Relaxed structures from a DFT study of Ga on Al's site near the interface of Al2O3 on GaN(0001)

They can include metastable forms and reference structures, such as a clean host or a free molecule. Learned potentials proposed many of the starting structures, and made any amorphous part.

A periodic cell (Al51Ga76H4N75O79, charge -1, net moment 1 μB), relaxed in HSE06:
285
Lattice="11.4785 0 0 -0.4415 11.47 0 -0.3313 -0.3754 23.6772" pbc="T T T"
N 7.867 5.491 0.034
N 0.8 10.086 0.035
N 8.749 2.45 0.107
N 2.53 4 0.078
N 10.962 4.783 0.121
N 6.546 0.167 0.229
N 0.343 1.684 0.189
N 4.752 6.26 0.167
N 6.967 8.544 0.153
N 3.911 9.363 0.187
N 1.691 7.06 0.251
N 10.053 7.83 0.284
N 9.162 10.884 0.276
Ga 5.168 1.48 0.675
Ga 2.163 2.19 0.706
Ga 7.362 3.732 0.672
Ga 2.551 10.625 0.747
Ga 10.482 3.005 0.77
Ga 4.317 4.464 0.752
Ga 1.231 5.241 0.804
Ga 9.582 6.001 0.8
Ga 6.561 6.742 0.774
Ga 3.487 7.571 0.821
Ga 0.349 8.355 0.834
Ga 5.676 9.823 0.828
Ga 10.972 11.335 0.798
Ga 8.307 0.726 0.85
Ga 8.69 9.079 0.882
N 5.192 1.442 2.66
N 2.119 2.2 2.672
N 10.508 2.971 2.718
N 7.401 3.727 2.669
N 4.313 4.488 2.71
N 1.234 5.263 2.742
N 9.618 6.014 2.748
N 6.536 6.784 2.73
N 2.547 10.621 2.707
N 10.959 11.373 2.738
N 8.295 0.69 2.774
N 3.444 7.562 2.754
N 0.36 8.33 2.766
N 8.729 9.089 2.803
N 5.655 9.853 2.762
Ga 3.439 0.935 3.344
Ga 5.646 3.214 3.333
Ga 6.514 0.184 3.369
Ga 0.359 1.696 3.36
Ga 8.732 2.483 3.37
Ga 2.555 3.975 3.362
Ga 10.947 4.749 3.387
Ga 7.847 5.496 3.361
Ga 4.769 6.271 3.36
Ga 1.679 7.043 3.396
Ga 10.064 7.801 3.391
Ga 6.963 8.566 3.406
Ga 3.875 9.356 3.374
Ga 0.802 10.112 3.403
Ga 9.186 10.882 3.399
N 6.525 0.179 5.317
N 3.431 0.934 5.303
N 0.354 1.691 5.317
N 8.746 2.468 5.325
N 5.65 3.222 5.294
N 2.547 3.981 5.319
N 10.949 4.747 5.34
N 7.856 5.514 5.312
N 4.766 6.287 5.313
N 1.671 7.041 5.342
N 10.069 7.805 5.34
N 6.973 8.585 5.348
N 3.873 9.354 5.325
N 0.791 10.104 5.346
N 9.191 10.878 5.346
Ga 5.193 1.446 5.949
Ga 4.321 4.497 5.928
Ga -0.081 -0.085 5.994
Ga 8.295 0.679 5.963
Ga 2.111 2.199 5.974
Ga 10.515 2.961 5.979
Ga 7.413 3.735 5.952
Ga 1.231 5.258 5.988
Ga 9.618 6.021 5.967
Ga 6.537 6.792 5.951
Ga 3.439 7.564 5.954
Ga 0.351 8.319 5.989
Ga 8.752 9.089 5.975
Ga 5.641 9.867 5.96
Ga 2.551 10.627 5.975
N 8.299 0.669 7.917
N 5.181 1.451 7.898
N 2.103 2.2 7.937
N 10.524 2.952 7.941
N 7.419 3.741 7.904
N 4.318 4.511 7.874
N 9.614 6.021 7.919
N 6.547 6.813 7.897
N 3.432 7.573 7.905
N 0.353 8.313 7.944
N 8.771 9.091 7.927
N 5.638 9.881 7.909
N 2.539 10.629 7.926
N -0.069 -0.095 7.951
N 1.223 5.26 7.961
Ga 8.743 2.453 8.537
Ga 5.64 3.235 8.503
Ga 2.575 3.978 8.543
Ga 4.774 6.3 8.49
Ga 6.984 8.616 8.514
Ga 3.869 9.363 8.539
Ga 6.518 0.203 8.554
Ga 3.428 0.932 8.583
Ga 0.355 1.671 8.629
Ga 10.912 4.747 8.579
Ga 7.849 5.529 8.557
Ga 1.682 7.055 8.576
Ga 10.072 7.787 8.585
Ga 0.796 10.084 8.613
Ga 9.2 10.88 8.577
N 5.637 3.259 10.432
N 4.79 6.323 10.416
N 6.997 8.669 10.449
N 6.493 0.252 10.505
N 3.405 0.929 10.542
N 8.746 2.458 10.476
N 2.607 3.978 10.509
N 7.821 5.536 10.523
N 10.076 7.755 10.544
N 3.86 9.378 10.483
N 9.224 10.888 10.527
N 0.351 1.637 10.631
N 10.88 4.746 10.557
N 1.704 7.03 10.566
N 0.81 10.02 10.582
Ga 7.398 3.722 11.046
Ga 1.228 5.217 11.002
Ga 10.479 2.931 11.139
Ga 4.382 4.56 11.07
Ga 6.52 6.874 11.068
Ga 3.497 7.589 11.082
Ga 8.782 9.112 11.088
Ga 5.639 9.925 11.054
Ga 8.288 0.675 11.165
Ga 5.153 1.526 11.164
Ga 2.127 2.217 11.202
Ga 2.545 10.617 11.206
Ga 9.54 6.022 11.273
Ga 0.346 8.238 11.253
Ga -0.502 11.273 11.293
H 8.322 0.643 12.706
O 1.097 5.032 12.838
O 6.597 7.395 12.836
O 4.805 1.944 12.94
O 7.319 3.378 12.873
O 4.768 4.782 12.924
O 3.895 7.512 12.887
O 9.085 8.972 12.924
O 5.347 9.994 12.875
O 1.841 2.465 13.048
O 10.395 3.007 13.085
O 9.036 6.145 13.143
O -0.237 10.712 13.096
O 2.568 10.846 13.1
O 0.23 7.861 13.176
Al 5.605 3.314 13.738
Al 8.154 7.683 13.662
Al 0.51 3.59 13.784
Al 5.308 8.382 13.799
Al 8.725 2.911 13.881
Al 4.034 6.078 13.915
Al 0.837 6.38 13.936
Al 4.18 10.884 13.928
Al 10.58 9.214 14.063
Al 1.137 11.153 14.303
Al 2.838 2.414 14.532
O 8.652 1.34 14.751
O -0.292 5.244 14.827
O 2.431 6.205 14.756
Al 9.338 5.747 14.918
O 6.977 8.626 14.857
O 5.525 0.47 15.005
O 4.122 3.593 15.005
O 4.263 9.418 14.968
O 5.09 6.866 15.059
O 9.641 7.633 15.113
O 0.414 0.799 15.161
O 3.03 0.768 15.232
O 6.653 2.985 15.22
O 8.97 4.028 15.179
O 0.724 9.648 15.24
O 9.451 10.254 15.217
Al 10.145 0.51 15.359
O 1.349 3.158 15.361
Al 7.016 1.179 15.575
O 7.528 5.947 15.676
Al 7.972 9.647 15.94
Al 6.506 7.329 16.12
Al 7.464 4.223 16.291
Al 4.489 0.844 16.49
Al 2.422 6.481 16.505
O 7.254 11.1 16.549
Al 0.627 1.97 16.628
Al -0.162 5.055 16.625
Al 4.354 3.957 16.731
Al 4.07 9.157 16.653
O 10.332 1.43 16.84
O 2.587 8.211 16.837
O 0.757 6.468 16.914
Al 0.994 9.112 16.885
O 9.733 5.826 16.955
Al 9.621 7.61 17.028
O 7.974 8.291 17.092
O 6.143 1.447 17.184
O 3.819 2.369 17.293
O 5.33 8.059 17.349
O 5.928 4.512 17.381
O 3.24 5.213 17.408
O 10.792 8.889 17.43
O 3.955 10.752 17.443
O -0.029 3.543 17.504
O 8.514 3.819 17.766
Al 9.579 2.465 18.017
Al 7.146 0.393 18.062
O 1.505 1.394 18.108
O 1.561 9.855 18.478
O 8.5 1.195 18.748
Al 9.066 5.354 18.694
Al 3.314 2.329 18.982
O 9.702 7.212 18.992
Al 5.048 7.658 19.053
Al 10.326 9.323 19.104
Al 1.552 -0.01 19.206
Al 5.897 4.633 19.211
O 5.869 10.838 19.217
O 2.134 3.676 19.338
O 8.75 10.152 19.298
Al 4.071 10.652 19.345
O -0.603 11.037 19.317
Al 0.313 3.467 19.383
O 10.714 4.957 19.438
Al 2.926 5.314 19.374
O 4.638 5.997 19.414
O 3.745 8.809 19.413
O 10.566 2.199 19.501
O 1.68 6.64 19.463
O 3.387 0.606 19.588
Al 9.87 0.506 19.669
O 4.812 3.268 19.678
O 7.546 5.189 19.707
Al 1.944 8.442 19.655
Al -0.195 6.66 19.807
Ga 7.131 9.642 19.777
O 6.485 7.997 19.94
O 0.123 8.493 20.074
O 1.591 -0.283 21.14
O 6.741 2.106 21.342
O 0.543 3.628 21.304
O 3.051 5.125 21.299
O 3.968 10.618 21.31
O 9.314 0.617 21.398
O 3.402 2.28 21.541
O 5.809 4.777 21.522
O 10.785 6.313 21.547
O 2.042 8.651 21.468
Al 5.245 2.943 21.567
O 8.974 3.851 21.583
O 7.253 9.725 21.645
Al 3.166 0.453 21.688
Al 7.611 5.121 21.655
O 8.031 6.909 21.728
O 4.823 7.64 21.746
O 10.037 9.261 21.729
Al 0.484 9.597 21.773
Al 8.353 2.129 21.9
Al 2.238 3.639 21.872
Al 10.614 4.517 21.921
Al 6.634 8.049 21.899
Al 4.478 5.892 21.986
Al 3.665 9.005 22.014
Al 9.635 7.523 22.138
Al 8.766 10.467 22.137
H -0.009 1.288 22.848
H 6.252 -0.242 22.888
H 1.355 6.711 22.91
N 5.264 2.862 23.643
N 3.1 0.509 23.651

A periodic cell (Al103Ga151H8N150O158), relaxed in HSE06:
570
Lattice="11.037 11.47 0 -11.92 11.47 0 -0.3313 -0.3754 23.6772" pbc="T T T"
N -3.617 5.498 0.043
N 0.792 10.09 0.042
N -4.06 16.966 0.045
N 0.354 21.559 0.043
N 2.523 4.004 0.084
N -0.524 4.785 0.127
N -3.179 13.927 0.119
N 8.3 13.925 0.113
N 2.084 15.476 0.081
N -0.965 16.257 0.125
N 0.337 1.687 0.198
N 4.745 6.264 0.175
N 6.96 8.549 0.159
N -4.516 8.556 0.154
N -7.573 9.366 0.189
N 3.901 9.367 0.19
N -5.38 11.644 0.24
N 6.097 11.641 0.235
N -0.105 13.159 0.199
N 4.306 17.737 0.172
N 1.682 7.063 0.259
N -1.434 7.833 0.293
N -2.323 10.89 0.284
N 9.156 10.888 0.28
N 1.243 18.534 0.258
N -1.874 19.304 0.291
Ga -8.932 10.627 0.747
Ga 2.543 10.629 0.745
Ga -6.759 12.955 0.68
Ga 4.718 12.953 0.674
Ga -9.762 13.664 0.707
Ga 1.716 13.666 0.705
Ga -4.566 15.208 0.677
Ga 6.914 15.208 0.673
Ga -1.003 3.008 0.773
Ga 1.224 5.244 0.805
Ga -1.902 6.004 0.803
Ga -4.923 6.751 0.772
Ga 3.48 7.575 0.822
Ga 0.341 8.358 0.836
Ga -5.81 9.829 0.83
Ga 5.667 9.826 0.828
Ga -0.514 11.339 0.801
Ga -1.444 14.482 0.774
Ga -7.611 15.939 0.755
Ga 3.87 15.94 0.752
Ga 0.783 16.715 0.803
Ga -2.344 17.475 0.801
Ga -5.367 18.217 0.776
Ga 3.04 19.045 0.821
Ga -0.1 19.828 0.836
Ga -0.955 22.807 0.799
Ga -2.794 9.085 0.885
Ga 8.683 9.083 0.882
Ga -3.619 12.202 0.855
Ga 7.859 12.199 0.85
N 2.112 2.204 2.677
N -0.976 2.974 2.723
N 4.306 4.492 2.717
N 1.227 5.265 2.746
N -4.948 6.789 2.732
N 6.529 6.787 2.736
N -8.938 10.624 2.711
N 2.54 10.625 2.71
N -0.525 11.377 2.743
N -6.735 12.915 2.669
N 4.744 12.914 2.665
N 1.671 13.675 2.676
N -1.417 14.446 2.725
N -4.524 15.201 2.678
N 6.955 15.201 2.674
N 3.865 15.963 2.715
N 0.786 16.736 2.745
N -0.966 22.846 2.741
N -1.866 6.017 2.753
N 3.436 7.565 2.759
N 0.353 8.333 2.771
N -2.755 9.093 2.808
N 8.723 9.092 2.806
N -5.83 9.857 2.766
N 5.648 9.856 2.764
N -3.631 12.164 2.781
N 7.847 12.163 2.777
N -2.308 17.488 2.753
N 2.996 19.036 2.758
N -0.088 19.803 2.771
Ga -8.488 12.408 3.345
Ga 2.991 12.409 3.343
Ga -6.28 14.688 3.336
Ga 5.199 14.688 3.331
Ga 0.353 1.699 3.361
Ga 2.548 3.978 3.364
Ga -0.537 4.751 3.388
Ga -3.638 5.5 3.359
Ga 4.762 6.275 3.36
Ga 1.672 7.046 3.396
Ga -1.42 7.805 3.391
Ga -4.522 8.57 3.406
Ga 6.956 8.57 3.405
Ga -7.609 9.359 3.374
Ga 3.869 9.36 3.373
Ga 0.796 10.115 3.403
Ga -2.299 10.886 3.4
Ga 9.179 10.885 3.398
Ga -5.412 11.658 3.37
Ga 6.067 11.657 3.367
Ga -0.088 13.17 3.361
Ga -3.193 13.957 3.372
Ga 8.285 13.956 3.369
Ga 2.107 15.449 3.362
Ga -0.978 16.223 3.388
Ga -4.079 16.971 3.361
Ga 4.322 17.745 3.358
Ga 1.231 18.516 3.395
Ga -1.862 19.275 3.39
Ga 0.354 21.584 3.404
N 0.348 1.693 5.318
N 2.54 3.984 5.322
N -0.535 4.749 5.341
N -3.629 5.517 5.311
N 4.759 6.29 5.314
N 1.665 7.043 5.343
N -1.415 7.808 5.34
N -4.511 8.588 5.348
N 6.967 8.588 5.347
N -7.611 9.357 5.325
N 3.867 9.357 5.324
N 0.785 10.107 5.347
N -2.293 10.882 5.347
N 9.186 10.881 5.346
N -5.401 11.653 5.319
N 6.077 11.653 5.316
N -8.495 12.407 5.305
N 2.983 12.407 5.303
N -0.093 13.164 5.319
N -3.179 13.941 5.328
N 8.299 13.941 5.326
N -6.276 14.695 5.296
N 5.202 14.695 5.293
N 2.099 15.454 5.32
N -0.976 16.22 5.342
N -4.07 16.987 5.313
N 4.318 17.761 5.312
N 1.223 18.513 5.343
N -1.857 19.278 5.341
N 0.343 21.576 5.347
Ga 4.315 4.5 5.927
Ga -4.947 6.795 5.949
Ga -6.733 12.919 5.949
Ga 4.745 12.918 5.947
Ga 6.966 15.208 5.949
Ga 3.874 15.97 5.925
Ga -0.087 -0.083 5.993
Ga 2.104 2.201 5.975
Ga -0.969 2.963 5.978
Ga 1.225 5.261 5.988
Ga -1.867 6.024 5.965
Ga 6.531 6.795 5.95
Ga -8.046 7.567 5.952
Ga 3.433 7.568 5.952
Ga 0.345 8.322 5.987
Ga -2.732 9.092 5.974
Ga 8.746 9.092 5.974
Ga -5.843 9.87 5.959
Ga 5.635 9.87 5.958
Ga -8.933 10.63 5.975
Ga 2.545 10.63 5.974
Ga -0.528 11.387 5.993
Ga -3.63 12.152 5.962
Ga 7.848 12.152 5.96
Ga 1.663 13.672 5.974
Ga -1.41 14.434 5.979
Ga -4.513 15.209 5.952
Ga 0.784 16.731 5.988
Ga -2.308 17.495 5.966
Ga -0.096 19.792 5.988
N 2.097 2.202 7.936
N -0.958 2.953 7.939
N -4.064 3.742 7.898
N 4.313 4.513 7.871
N -1.87 6.022 7.915
N -4.937 6.815 7.893
N 6.542 6.815 7.894
N -8.052 7.575 7.901
N 3.427 7.575 7.902
N 0.348 8.314 7.941
N -2.713 9.092 7.923
N -5.846 9.883 7.905
N 5.633 9.882 7.905
N -8.945 10.631 7.924
N 2.534 10.631 7.923
N -11.993 11.376 7.949
N -0.514 11.377 7.949
N -3.626 12.141 7.914
N 7.853 12.141 7.912
N -6.745 12.922 7.896
N 4.734 12.922 7.894
N 1.655 13.672 7.935
N -1.4 14.424 7.94
N -4.506 15.212 7.901
N 3.871 15.983 7.869
N -2.312 17.493 7.917
N -0.094 19.784 7.941
N -3.154 20.562 7.924
N 1.218 5.261 7.96
N 0.776 16.732 7.96
Ga -2.74 2.455 8.535
Ga 2.571 3.98 8.543
Ga -6.709 6.301 8.487
Ga 4.77 6.301 8.488
Ga -4.5 8.618 8.512
Ga 6.979 8.617 8.513
Ga -7.614 9.366 8.538
Ga 3.864 9.366 8.537
Ga -3.182 13.925 8.537
Ga -6.285 14.706 8.502
Ga 5.193 14.707 8.5
Ga 2.13 15.45 8.542
Ga 0.35 1.671 8.628
Ga -0.573 4.749 8.576
Ga -3.635 5.53 8.554
Ga 1.678 7.057 8.574
Ga -1.412 7.789 8.582
Ga -10.687 10.085 8.613
Ga 0.792 10.085 8.611
Ga -2.283 10.881 8.575
Ga 9.195 10.881 8.575
Ga -5.408 11.674 8.552
Ga 6.071 11.674 8.55
Ga -8.497 12.403 8.583
Ga 2.981 12.404 8.581
Ga -0.091 13.141 8.628
Ga -1.015 16.22 8.578
Ga -4.076 17 8.557
Ga 1.236 18.528 8.574
Ga -1.853 19.26 8.584
N -6.694 6.322 10.41
N 4.785 6.323 10.412
N -4.487 8.67 10.443
N 6.992 8.67 10.445
N -6.288 14.729 10.428
N 5.191 14.73 10.425
N -2.736 2.46 10.471
N 2.601 3.98 10.504
N -3.663 5.537 10.515
N -1.406 7.756 10.536
N -7.625 9.379 10.478
N 3.854 9.379 10.478
N -2.258 10.889 10.522
N 9.22 10.889 10.523
N -5.431 11.722 10.5
N 6.048 11.721 10.497
N -8.521 12.401 10.538
N 2.957 12.401 10.537
N -3.179 13.93 10.473
N 2.159 15.45 10.503
N -4.104 17.007 10.519
N -1.848 19.226 10.539
N 0.347 1.64 10.626
N -0.602 4.747 10.551
N 1.7 7.032 10.559
N -10.674 10.022 10.578
N 0.805 10.021 10.576
N -0.095 13.11 10.626
N -1.044 16.218 10.552
N 1.258 18.503 10.559
Ga -4.086 3.723 11.044
Ga 1.224 5.22 11.002
Ga -4.528 15.192 11.047
Ga 0.782 16.69 11.002
Ga -1.004 2.933 11.14
Ga 4.378 4.56 11.069
Ga -4.964 6.874 11.065
Ga 6.515 6.875 11.07
Ga -7.986 7.59 11.08
Ga 3.493 7.59 11.081
Ga -2.702 9.112 11.086
Ga 8.776 9.113 11.09
Ga -5.845 9.925 11.056
Ga 5.634 9.925 11.055
Ga -1.446 14.403 11.139
Ga 3.936 16.029 11.068
Ga 2.124 2.219 11.204
Ga 0.341 8.24 11.249
Ga -8.938 10.618 11.207
Ga 2.541 10.618 11.206
Ga -3.637 12.147 11.165
Ga 7.841 12.148 11.164
Ga -6.771 12.996 11.163
Ga 4.709 12.996 11.158
Ga 1.683 13.689 11.204
Ga -1.943 6.024 11.268
Ga -11.986 11.275 11.293
Ga -0.507 11.274 11.292
Ga -2.385 17.495 11.273
Ga -0.101 19.71 11.252
H -3.598 12.111 12.704
H 7.879 12.114 12.703
O 1.092 5.036 12.834
O -4.886 7.394 12.828
O 6.596 7.398 12.833
O 0.649 16.509 12.833
O -7.588 7.513 12.881
O 3.892 7.511 12.881
O -2.396 8.968 12.916
O -6.142 9.997 12.872
O 5.338 9.996 12.871
O -7.119 13.412 12.935
O 4.366 13.409 12.929
O -4.606 14.847 12.871
O 6.875 14.849 12.866
O 4.317 16.248 12.918
O -7.157 16.25 12.917
O -2.837 20.443 12.921
O 1.837 2.467 13.045
O 1.394 13.942 13.044
O -1.087 3.01 13.077
O -2.441 6.142 13.13
O -0.24 10.714 13.089
O -8.916 10.844 13.094
O 2.561 10.844 13.093
O -1.53 14.483 13.076
O -2.883 17.615 13.136
O -0.682 22.188 13.092
O 0.23 7.86 13.161
O -0.213 19.331 13.165
Al -3.329 7.68 13.657
Al -6.32 14.78 13.741
Al 5.158 14.778 13.736
Al -3.767 19.155 13.665
Al 0.505 3.596 13.786
Al -6.174 8.385 13.8
Al 5.304 8.384 13.8
Al 0.06 15.07 13.785
Al -2.76 2.909 13.882
Al 4.032 6.077 13.913
Al 0.835 6.383 13.936
Al -7.306 10.891 13.934
Al 4.172 10.888 13.929
Al -3.2 14.381 13.882
Al 3.591 17.549 13.911
Al 0.394 17.854 13.938
Al -0.902 9.212 14.062
Al -1.344 20.686 14.066
Al -10.344 11.149 14.307
Al 1.131 11.148 14.307
Al -9.086 13.879 14.532
Al 2.384 13.882 14.535
O -3.27 12.808 14.745
O 8.212 12.807 14.749
O -0.292 5.241 14.825
O 2.429 6.207 14.753
O -4.505 8.624 14.846
O -0.735 16.712 14.824
O 1.99 17.673 14.753
Al -2.142 5.744 14.91
O 6.973 8.629 14.855
Al -2.585 17.217 14.917
O -7.218 9.423 14.971
O 4.257 9.421 14.966
O -6.392 11.944 15.006
O 5.08 11.942 15.004
O -7.804 15.065 14.998
O 3.678 15.053 15.002
O -6.39 6.868 15.053
O 5.088 6.868 15.055
O -1.835 7.629 15.1
O -2.285 19.102 15.108
O 0.416 0.792 15.173
O -2.505 4.026 15.177
O 0.71 9.637 15.236
O -2.031 10.253 15.207
O 9.446 10.256 15.217
O -8.884 12.228 15.225
O 2.586 12.232 15.223
O -0.031 12.264 15.167
O -5.271 14.453 15.223
O 6.216 14.454 15.211
O -2.954 15.5 15.176
O 0.273 21.106 15.232
O 1.347 3.153 15.357
Al -1.78 11.979 15.362
Al 9.703 11.982 15.367
O 0.899 14.626 15.358
Al -4.9 12.647 15.582
Al 6.574 12.648 15.575
O -3.951 5.946 15.659
O -4.395 17.421 15.673
Al -3.508 9.641 15.931
Al 7.966 9.65 15.941
Al -4.973 7.328 16.117
Al 6.501 7.332 16.121
Al -4.016 4.225 16.284
Al -4.46 15.696 16.29
Al 2.417 6.492 16.502
O -4.219 11.094 16.542
Al -7.421 12.313 16.495
Al 4.044 12.316 16.489
Al 1.986 17.956 16.503
Al 0.627 1.978 16.635
Al -0.163 5.066 16.626
O 7.251 11.104 16.553
Al 0.175 13.445 16.633
Al -0.601 16.533 16.625
Al -7.403 9.157 16.658
Al 4.063 9.163 16.653
Al -7.575 15.433 16.726
Al 3.906 15.424 16.73
O -1.147 1.445 16.842
O -8.887 8.214 16.836
O 2.581 8.219 16.839
O -1.598 12.914 16.834
O 0.745 6.495 16.893
Al 0.973 9.103 16.889
O 0.314 17.955 16.894
Al 0.546 20.567 16.881
O -1.75 5.828 16.957
Al -1.861 7.611 17.018
O -2.188 17.296 16.956
Al -2.307 19.08 17.032
O -3.507 8.28 17.076
O 7.968 8.293 17.093
O -5.769 12.901 17.197
O 5.697 12.923 17.182
O -6.148 8.054 17.348
O 5.321 8.062 17.349
O -8.097 13.839 17.286
O 3.366 13.836 17.292
O 3.226 5.216 17.406
O -0.712 8.9 17.437
O 3.949 10.757 17.446
O -6 15.987 17.375
O 5.482 15.984 17.37
O 2.795 16.684 17.412
O -1.137 20.36 17.429
O -0.014 3.559 17.508
O -7.502 10.752 17.456
O -0.462 15.025 17.509
O -2.972 3.824 17.768
O -3.413 15.29 17.769
Al -1.914 2.467 18.023
Al -2.358 13.93 18.024
Al -4.769 11.829 18.064
Al 6.695 11.867 18.064
O -10.403 12.875 18.119
O 1.047 12.866 18.119
O -9.925 9.852 18.473
O 1.546 9.856 18.48
Al -2.42 5.361 18.695
O -3.426 12.652 18.749
Al -2.858 16.823 18.698
O 8.052 12.665 18.753
O -1.787 7.218 18.998
Al -8.622 13.794 18.97
Al 2.859 13.799 18.982
O -2.224 18.677 18.994
Al -6.409 7.681 19.064
Al 5.039 7.662 19.053
Al -1.211 9.308 19.117
Al -1.592 20.803 19.101
O -5.571 10.796 19.245
O 5.861 10.841 19.22
Al -10.364 11.458 19.206
Al 1.078 11.454 19.208
Al -6.032 16.104 19.203
Al 5.449 16.11 19.198
O 8.75 10.154 19.317
Al 4.059 10.655 19.347
O -0.64 11.023 19.316
O -1.045 22.517 19.317
Al 0.306 3.475 19.385
O 2.13 3.679 19.351
O -0.775 4.962 19.448
Al 2.916 5.319 19.377
O -6.83 6.015 19.419
O 4.63 5.999 19.416
O -7.734 8.815 19.423
O 3.733 8.812 19.421
O -2.801 10.12 19.367
Al -7.387 10.653 19.356
Al -0.135 14.936 19.384
O 1.689 15.15 19.351
Al 2.487 16.792 19.375
O -0.919 2.206 19.501
O 1.664 6.644 19.462
O -1.365 13.668 19.504
O -1.214 16.425 19.455
O 1.232 18.114 19.46
O -8.525 12.074 19.595
O 2.932 12.078 19.6
O -3.944 5.202 19.707
Al 1.927 8.448 19.656
Al -2.067 11.974 19.683
Al 9.427 11.981 19.674
O -7.116 14.74 19.68
O 4.364 14.749 19.676
O -4.385 16.659 19.711
Al 1.501 19.916 19.653
Al -0.207 6.667 19.816
Ga 7.125 9.647 19.779
Al -0.643 18.133 19.812
O 6.474 8.004 19.946
O -4.99 8.103 19.945
Al -4.371 9.692 19.874
O 0.102 8.501 20.082
O -0.325 19.969 20.079
O -10.329 11.187 21.144
O 1.128 11.192 21.142
O 0.535 3.63 21.312
O 3.041 5.134 21.307
O -7.502 10.623 21.323
O 3.957 10.621 21.317
O 0.095 15.095 21.313
O 2.606 16.605 21.303
O -2.609 12.101 21.415
O 8.871 12.095 21.405
O -5.189 13.573 21.357
O 6.29 13.575 21.352
O -9.441 8.651 21.472
O 2.028 8.653 21.473
O -6.12 16.249 21.536
O 5.362 16.248 21.537
O -2.517 3.857 21.589
O -0.706 6.317 21.557
O -4.24 9.758 21.642
O -8.52 13.753 21.556
O 2.96 13.756 21.55
Al -6.685 14.417 21.562
Al 4.796 14.419 21.563
O -2.956 15.326 21.593
O -1.139 17.789 21.555
Al -3.878 5.129 21.654
O -3.463 6.92 21.73
O -6.653 7.644 21.749
O -1.454 9.262 21.749
O 7.247 9.729 21.651
Al -8.754 11.925 21.688
Al 2.713 11.927 21.678
Al -4.32 16.595 21.654
O -3.897 18.382 21.735
O -1.885 20.734 21.743
O 4.815 7.643 21.756
Al 0.469 9.597 21.771
Al 0.038 21.066 21.773
Al 2.232 3.642 21.871
Al -0.873 4.52 21.921
Al -4.851 8.069 21.894
Al 6.626 8.054 21.899
Al -3.576 13.607 21.91
Al 7.903 13.603 21.903
Al 1.793 15.115 21.867
Al -1.312 15.991 21.917
Al 4.47 5.896 21.991
Al -7.817 9.006 22.012
Al 3.653 9.006 22.012
Al 4.035 17.367 21.987
Al -1.855 7.525 22.145
Al -2.717 10.477 22.143
Al 8.761 10.471 22.137
Al -2.292 18.997 22.142
H -0.016 1.292 22.856
H 1.347 6.715 22.918
H -5.676 11.238 22.898
H 5.803 11.232 22.893
H -0.458 12.764 22.857
H 0.906 18.186 22.917
N -8.826 11.982 23.66
N 2.649 11.984 23.654
N -6.663 14.337 23.658
N 4.816 14.337 23.655
